{"formula": "m-zirconium dioxide", "case": "Tc_Zr defect, charge -1, spin 1, about C1 symmetry, nucleus: Zr with 7 O at 2.05 to 2.27 Å, 3.18 Å from the atom with the most spin", "xc": "r2SCAN on HSE06 geometries", "remark": "hardly checked against measurements for such a metal; the isotropic part lacks core polarization; in a test radical the isotropic part was over 25% off the all-electron value", "⁹¹Zr anisotropic hyperfine coupling constant b (A∥ = a + 2b) [MHz]": -0.42}